{"compound": "Mg8In2Ga", "space_group": "C2/m", "method": "r2SCAN", "principal EFG component V_zz at the In site [×10²¹ V/m²]": 4.19, "EFG asymmetry parameter η at the In site": 0.51, "In quadrupolar coupling magnitude [MHz]": 78.1, "position of the highest-frequency peak in the indium NQR spectrum [MHz]": 12.7, "principal EFG component V_zz at the Ga site [×10²¹ V/m²]": 0.97, "EFG asymmetry parameter η at the Ga site": 0.68}
{"compound": "Li3MnAl2O6", "space_group": "P-1, triclinic", "method": "r2SCAN+U", "energy separation between the spin-up and spin-down valence band maxima [eV]": 0.61, "conduction band edge splitting ΔE_c between spin channels [eV]": 1.97}